Calculated properties

r²SCAN-D4/SMD//B3LYP-D4 with 12 explicit outer waters predicts that the [TiOCl<sub>2</sub>(H<sub>2</sub>O)<sub>3</sub>]/[TiCl<sub>2</sub>(OH)<sub>2</sub>(H<sub>2</sub>O)<sub>2</sub>]⁻ couple in aqueous solution (remark: the method's mean absolute error on like measurements is 0.30 V) has a standard reduction potential vs. SHE of -0.80 V.

r²SCAN predicts that polar orthorhombic (Pca21) Hf0.5Zr0.5O2 with Ga on 3.12% of the cation sites and P on 3.12% of the cation sites (stress-free, one quasi-random Hf15Zr15GaPO64 cell, uniform polarization reversal through the tetragonal structure) (remark: the same calculation in r2SCAN+rVV10 missed its lab check; the tetragonal structure is distorted; real films switch at far lower fields) has an intrinsic coercive field from max. dE/dP along the path, forward switching of 30.2 MV/cm and an intrinsic switching field from the maximum slope of the energy path, backward of 49.8 MV/cm.

r²SCAN+rVV10 gives the reaction Se-Se + H2O → Se-OH + H-Se of one molecule with one Se-Se bond in As<sub>2</sub>Se<sub>3</sub> with an amorphous structure (at one typical 2.36 Å bond, attacked Se bonded to 1 Se and 1 As, leaving Se bonded to 1 Se and 1 As at 108° to the bond) (remark: this method missed its lab check on reaction energies; a learned potential made the glass) a reaction free energy ΔG (T = 25 °C, p = 1 bar for each gas) of 1.60 eV, a reaction free energy ΔG (T = 400 °C, p = 1 bar for each gas) of 2.14 eV and a reaction free energy ΔG (T = 900 °C, p = 1 bar for each gas) of 2.81 eV.

r²SCAN + Landauer transport gives manganese occupying nickel sites at a Σ7 (321)/[-111] symmetrical tilt boundary in NiAl with the CsCl structure (number of solute atoms per unit GB area = 1.09 nm⁻²) (remark: this method missed its lab check on pure metals' clean boundaries; what a magnetic solute adds depends strongly on the functional; may not be converged) a Δγ<sub>GB</sub> (specific resistance change from the clean GB) of 0.060 fΩ m², a RA of 0.799 fΩ m², a mean reflection coefficient for electrons of 45.5 % and a specific Landauer conductance (per unit area) of 0.5690 ×10¹⁵ S/m².

DD-PBE0 on HSE06 geometries gives Ti on Hf's site next to interstitial N in monoclinic HfO2 in P21/c (charge +2, spin 1/2, about C1 symmetry, nucleus: Ti with 7 O at 1.88 to 2.22 Å and 1 N at 2.59 Å, part of the defect, 2.59 Å from the atom with the most spin) (remark: not checked against measurements) a ⁴⁷Ti QCC of -34.9 MHz.

rev-vdW-DF2 gives TaCl5 adsorbed on Si-terminated TaSi2(10-12) precovered with 6.5 CH3 per nm² (1.53 nm² cell) (remark: the surface itself rearranges) a maximum Ta-Cl bond length within the adsorbate of 2.36 angstrom.

RPBE on r²SCAN geometries gives solute La atoms in titanium carbide (TiC) in No. 225 (chemical potentials bounded by the elemental phases or spontaneous vacancy formation, competing compounds not considered) (remark: the same calculation in r2SCAN missed its lab check; this route is in doubt) an equilibrium activation energy Q for diffusion via Ti vacancies in the Ti-rich limit, measured from its lowest-energy site of 5.87 eV and a Q (V_Ti mechanism, equilibrium, C-rich, from the most stable site) of 5.37 eV.

ωB97M-V/C-PCM//B3LYP-D4 gives the Si–N bond-breaking step in the wet etching of SiCN (modeled by the Si(CH<sub>2</sub>SiH<sub>3</sub>)(OH)<sub>2</sub>-NHSiH<sub>3</sub> cluster) by aqueous HF with H<sub>3</sub>PO<sub>4</sub> (extra explicit H2O: 3, etchant: 1 mol/L, preassociated, mechanism: associative) (remark: this method missed its lab check; the change with temperature is unreliable; ωB97M-V's Si-N barriers are far below those from measured etch rates) a decadic logarithm of the Eyring–Polanyi rate per bond in s⁻¹ at 80 °C with the pre-formed etchant complex at 1 mol dm⁻³ of 3.2 and a decadic logarithm of the Eyring–Polanyi rate per bond in s⁻¹ at 160 °C with the pre-formed etchant complex at 1 mol dm⁻³ of 2.9.

r²SCAN predicts that B on Ga's site next to In on Ga's site in wurtzite GaN in P63mc (charge +1, C1 symmetry, local vibrational mode: the highest of 9) has a mode kinetic energy fraction on the defect B of 0.66, a mode kinetic energy fraction on N at 1.51 Å from the defect's B of 0.20, a mode kinetic energy fraction on N at 1.52 Å from the defect's B of 0.09 and an angle between the c axis and the displacement of the defect B atom of 88 degrees.

RPBE on r²SCAN geometries predicts that solute Zr atoms in niobium nitride (NbN) in No. 187 (chemical potentials bounded by the elemental phases or spontaneous vacancy formation, competing compounds not considered) (remark: the same calculation in r2SCAN missed its lab check) has an equilibrium activation energy Q for diffusion via Nb vacancies in the Nb-rich limit, measured from its lowest-energy site of 5.66 eV and a Q (V_Nb mechanism, equilibrium, N-rich, from the most stable site) of 3.75 eV.

optB88-vdW//rev-vdW-DF2 predicts that MoOCl<sub>4</sub>* → MoOCl<sub>3</sub>* + Cl* on the Si-terminated tetragonal MoSi<sub>2</sub>(112) surface with 6.5 CH<sub>3</sub>/nm² preadsorbed (periodic surface cell of 1.24 square nanometres) (remark: the same calculation in rev-vdW-DF2 missed its lab check on clean surfaces' barriers; the surface itself rearranges; the layer rearranges into a higher form than its reference, and a lower one may exist; an adsorbed state may be short-lived; the layer has a lower arrangement that the search missed; the barrier may be too high, as the path starts above the reactants' lowest state; may include a further rebuilding of the surface) has an activation barrier relative to the adsorbed reactant of 0.65 eV.

HSE06 ΔSCF on r²SCAN+rVV10 geometries predicts that a surface O atom (bonded to 2 Ga, and to Ti of the adsorbate; 0.1 Å above the adsorbate-free surface's top heavy atom) beside the adsorbed product of the step TiCl4 → TiCl3* + Cl* on bare (010) β-Ga<sub>2</sub>O<sub>3</sub> (surface concentration Γ = 0.73 nm⁻²) (remark: its lab check passed, but had no case like this; the surface is metastable, as it has a lower form; the product may have lower forms) has an O 1s binding energy (referenced to the vacuum level of the adsorbate-free surface, calibrated to one measured line) of 537.23 eV and an O 1s chemical shift referenced to the substrate's own O 1s line of 0.94 eV.

HSE06 predicts that O interstitial near the amorphous HfO<sub>2</sub>/amorphous SiO<sub>2</sub> interface (site in a-SiO<sub>2</sub> at 4.0 Å from interface no. 1, bound to 2 O in the +2 state and to 3 Hf in the -2 state) (remark: one site in one model; the defect moves or rebonds away from this site; its depth differs with its charge) has a net spin magnetic moment in charge state -1 of 1 μB, a minimum bond length at the O atom (O–Hf bond), charge state -1 of 2.032 angstrom, an atomic charge of O in the intrinsic atomic orbital basis, charge state -1 of -0.76 e and a largest local magnetic moment by Hirshfeld analysis, on O, charge state -1 of 0.64 μB.

ωB97M-V//ωB97X-D3(BJ) gives the gas-phase ion-pair formation e⁻ + P(SMe)3 → P(SMe)2⁺ + SMe⁻ + e⁻ (remark: not checked against measurements) a minimum energy thermochemically required for the reaction at 0 K of 7.51 eV.

RPBE on rescaled PBEsol geometries predicts that the A-B-A-B sequence of close-packed steps on the (0001)-oriented surface of cobalt (Co) in No. 194 (unreconstructed monolayer-high steps modeled by a (0 1 -1 10) vicinal slab with 10.6 Å terraces, mean value for the two steps that alternate) (remark: the same calculation in r2SCAN+rVV10 missed its lab check) has a formation energy per step-edge period of 392 meV and a step formation energy β per unit length of 155.9 meV/Å.

PBEsol on HSE06 geometries gives Co on C's site in C in Fd-3m (charge -1, spin 1, about C3v symmetry, nucleus: C with 4 C at 1.52 to 1.56 Å, 2.49 Å from the atom with the most spin, mean of 3 alike) a ¹³C isotropic hyperfine parameter a<sub>iso</sub> of -3.87 MHz, a ¹³C anisotropic hyperfine parameter b (A∥ = a + 2b) of 0.63 MHz and a local spin population from Voronoi analysis of 0.000 electrons.

ωB97X-D3(BJ) gives gaseous Cr(CO)4(PH3) (name: tetracarbonyl(phosphine)chromium) a shortest centre–ligand Cr–C bond distance of 1.834 angstrom, a maximum Cr–C distance (central atom to ligand) of 1.901 angstrom, a distance between the chromium and phosphorus atoms of 2.315 angstrom, a smallest C–Cr–C bond angle of 89 degrees, a maximum bond angle θ(C-Cr-C) of 178 degrees and a smallest angle subtended at chromium by its carbon and phosphorus neighbours of 90 degrees.

LDA gives wurtzite AlN co-doped with Be (8.33% of cation sites) and Hf (8.33% of cation sites) (zero external stress, single Al<sub>40</sub>Be<sub>4</sub>Hf<sub>4</sub>N<sub>48</sub> SQS cell, lowest-lying free (unconstrained) switching path found, 48-f.u. cell) (remark: not checked against measurements) a ΔE<sub>sw</sub> (switching barrier) of 77.6 meV per formula unit.

r²SCAN gives diffusion of the pair of substitutional Ge and a vacancy on Al sites along the Σ3 (111)[1-10] symmetric tilt grain boundary in CsCl-type IrAl (remark: not checked against measurements) a migration energy barrier in the [1-10] direction of 1.34 eV, a migration energy barrier in the [11-2] direction of 1.34 eV, a lowest activation energy for migration along the boundary minus that in the bulk of -1.27 eV and a migration barrier in the easiest direction minus the bulk's, plus the segregation energy of -0.76 eV.

LAK on r²SCAN geometries gives an O atom (bonded to 3 In; 3.44 Å from the defect) at an O vacancy holding one H (charge -1; as H on metal; the missing O was bonded to 1 In and 2 Ga; nearest metals Ga at 1.5 Å, In at 1.6 Å, Ga at 2.3 Å, Ga at 3.3 Å and In at 3.4 Å) in a-In-Ga-O (cation ratio In:Ga = 1:2) (remark: such values missed their lab check; a learned potential made the glass; metals trap two of the electrons, and in HSE06 such forms are almost never as stable as charge +1) a NQCC C_Q for ¹⁷O of 4.40 MHz.

HSE06 ΔSCF on r²SCAN+rVV10 geometries gives a surface Si atom (bonded to 3 N, and to C of the adsorbate; 0.2 Å below the adsorbate-free surface's top heavy atom) beside intact adsorbed AlEt3 on bare (0001) β-Si<sub>3</sub>N<sub>4</sub> (surface concentration Γ = 0.67 nm⁻²) (remark: its lab check passed, but had no case like this; the surface is metastable, as it has a lower form; at best metastable, as a reacted form is lower) a Si 2p3/2 binding energy (referenced to the vacuum level of the adsorbate-free surface, calibrated to one measured line) of 106.25 eV and a Si 2p3/2 chemical shift referenced to the substrate's own Si 2p3/2 line of -0.56 eV.

PBEsol on HSE06 geometries gives the Vac<sub>O</sub>-Ag<sub>Zn</sub> associate in B4 zinc oxide (charge 0, spin 1/2, about Cs symmetry, nucleus: Zn with 3 O at 1.94 to 1.95 Å, 2.77 Å from the atom with the most spin, mean of 2 alike) (remark: this charge is never the stable one; the isotropic part lacks core polarization) a ⁶⁷Zn isotropic hyperfine interaction A<sub>iso</sub> of 58.1 MHz and an axial hyperfine parameter b(⁶⁷Zn) (where A∥ = a + 2b) of 5.40 MHz.

r²SCAN+rVV10 gives polar orthorhombic (Pca21) ZrO2 with Ga on 3.12% of the cation sites and V on 3.12% of the cation sites (stress-free, one quasi-random Zr30GaVO64 cell) (remark: not checked against measurements) a one third of the trace of the optical dielectric tensor of 5.12.

ωB97M-V//ωB97X-D3(BJ) gives gaseous Te(NH2)(NEt2) (name: amido(diethylamido)tellurium) a tellurium 5p content of the orbital containing the added electron in the relaxed negative ion of 50 %, a nitrogen 2p content of the orbital containing the added electron in the relaxed negative ion of 37 %, an excess-electron MO fraction outside the free atoms' occupied AO shells (optimized anion) of 4 % and a root-mean-square orbital radius r<sub>rms</sub> of the excess electron (relaxed anion) of 2.2 angstrom.